First-principles data

AlN, Nb replacing Al
functional: DD-RSH-CAM
emission width at 300 K (hole capture at charge +1): 0.66 eV

β-Si3N4 in P63/m, O on N's site, on the N site with 3 Si neighbours at a mean 1.74 Å, net spin 1 μB at charge -2 and 0 μB at charge -3, in a metastable form at charge -2
functional: r²SCAN
remark: it has rearranged away from the named sites; one charge is never the lowest (negative U); such energies were too low in their lab check
vertical emission energy if radiative (electron capture at charge -2): 0.98 eV
vertical photoionization energy (electron release from charge -3): 2.83 eV
vertical emission energy if radiative (hole capture at charge -3): 2.16 eV
vertical photoionization energy (hole release from charge -2): 4.01 eV

pristine Ru(0001), reaction C5H9O2* → C4H9* + CO2 at a full inhibitor layer of pivalic acid (bound by tBuCOOH → C5H9O2* + ½ H2; 3.8 per nm²), 1.57 nm² cell
functional: transition-state theory on rev-vdW-DF2//r2SCAN+rVV10
remark: r2SCAN+rVV10 missed its lab check on layers' densities and losses; a higher saddle may lie on the way; other bonds change too; with estimated vibrations
Arrhenius activation energy of the forward reaction (250 °C): 1.49 eV
log10 of the rate constant of the forward reaction in s⁻¹ (250 °C): -1.2
log10 of the reverse rate constant in s⁻¹ (250 °C): 9.0

Si, interstitial vanadium atom, charge +1, spin 2, about D2d symmetry
functional: DD-PBE0 on HSE06 geometries
remark: the ground state is unsure
net spin on all the Si atoms: 1.52 electrons
net spin on all the V atoms: 2.48 electrons

InGaZnO4 in the amorphous phase, O atom (bonded to 1 In, 1 Ga and 1 Zn; 3.30 Å from the defect) at an O vacancy (charge +2; the missing O was bonded to 2 In and 1 Zn; nearest metals Zn at 2.1 Å, In at 2.2 Å, In at 2.4 Å, Ga at 3.1 Å and Ga at 3.4 Å)
functional: r²SCAN
remark: such values missed their lab check; a learned potential made the glass
quadrupole coupling C_Q of ¹⁷O: 6.13 MHz
field-gradient asymmetry η: 0.72

a-TiO2 (4.1 OH/nm²), reaction [C2H5O]* + Hf(NMe2)4 → NMe2* + [C2H5O]Hf(NMe2)3 (Hf(NMe2)4 = tetrakis(dimethylamido)hafnium) at a full inhibitor layer of ethanol (bound by EtOH + OH* → C2H5O* + H2O; 4.1 per nm²), 1.46 nm² cell
functional: optB88-vdW//r2SCAN+rVV10
remark: not checked against measurements; one patch of a glass that a learned potential made
reaction energy (from the separated reactants to the separated products): -0.08 eV

amorphous Ga2O3, Ga atom (bonded to 4 O; 3.98 Å from the defect) at interstitial H (charge -1; as H on metal; nearest metals Ga at 1.6 Å, Ga at 2.1 Å, Ga at 2.8 Å, Ga at 2.8 Å and Ga at 3.5 Å)
functional: HSE06 on r2SCAN geometries
remark: such values missed their lab check; a learned potential made the glass; usually not the lowest form at this charge
quadrupole coupling C_Q of ⁷¹Ga: 11.7 MHz

HCl adsorbed on Si-terminated CoSi2(111) precovered with 8.1 Cl per nm², 1.12 nm² cell
functional: RPBE//rev-vdW-DF2
remark: the same calculation in rev-vdW-DF2 missed its lab check on clean surfaces; the surface itself rearranges
adsorption energy (negative if bound): 0.04 eV
change in adsorption energy from the clean surface (positive if weaker): 0.04 eV

gas-phase dissociative electron attachment e⁻ + InMe3(py) → InMe2(py)⁻ (as loosely held pieces) + CH3, py: pyridine
functional: r2SCAN-D4//ωB97X-D3(BJ)
remark: not checked against measurements
thermochemical threshold energy at 0 K: 1.68 eV

Al3Sc in Pm-3m, #221, freestanding 1.89-nm-thick (111)-oriented thin film, 8 atomic layers, with 3.5 H atoms/nm² adsorbed in an ordered layer on the top face, 300 K, current along [10-1], by projection on atomic spheres
functional: r²SCAN
share of the ballistic conductance (on the adsorbed H): 0.3 %
share of the ballistic conductance (layer 1 from the top, Al/Sc): 13.6 %
share of the ballistic conductance (layer 2 from the top, Al/Sc): 12.9 %
share of the ballistic conductance (layer 3 from the top, Al/Sc): 9.6 %
share of the ballistic conductance (layer 4 from the top, Al/Sc): 10.7 %
share of the ballistic conductance (layer 5 from the top, Al/Sc): 10.8 %

a-HfO2 (6.7 OH/nm²), S atom (in ClOS; bonded to O and Cl, and to O of the surface; accepting an H bond from O) of reacted SOCl2 (split into ClO2S (with O from the slab, on Hf) and Cl (on Hf)), coverage 0.84 per nm²
functional: PBEsol ΔSCF on r2SCAN+rVV10 geometries
remark: not checked against measurements; one small patch, and a learned potential made the glass; other products may be lower; less sure, as electrons probably drifted into a level that the hole pulls down
core-level S 2p3/2 binding-energy shift (relative to S bonded to O and 2 Cl in gaseous SOCl2): -3.00 eV

wz-GaN with a cation-site Lu concentration of 33.3%, (0001) film at -3% biaxial strain, one quasi-random Ga32Lu16N48 cell, single domain
functional: r2SCAN+rVV10
remark: not checked against measurements
elastic constant C11: 279 GPa
elastic constant C12: 151 GPa
elastic constant C13: 130 GPa
elastic constant C33: 285 GPa
elastic constant C44: 51 GPa